KLaGeSe4 (#4) / PBE / net magnetic moment μ: 0.00 μB per atom